Within PBEsol, neutral antisite Ni on the Cl sublattice in potassium nickel rhodium chloride (KNiRhCl$_{6}$) (P312) (27-atom supercell) is found to have a largest local magnetic moment (spin contribution) of 1.405 μB.
Within HSE12, the (100) surface plane of uranium(V,VI) oxide (U$_{3}$O$_{8}$) (Cmmm) (10.4 Å thick film) is found to have a largest local magnetic moment (spin contribution) of 0.847 μB.
Within HSE06, an I-for-Cl substitution in a sheet of OsO$_{2}$Cl$_{2}$ (1 out of 8) (remark: doubtful) is found to have a largest local magnetic moment (spin contribution) of 0.916 μB.
iron diindium tetraselenide (FeIn$_{2}$Se$_{4}$) (I-42m) was studied in r2SCAN, where its largest local magnetic moment (spin contribution) equals 3.436 μB, its density of states within about 0.2 eV of the Fermi energy equals 0.084 states/eV per atom and its spin polarisation in the vicinity of the Fermi level equals -100 %.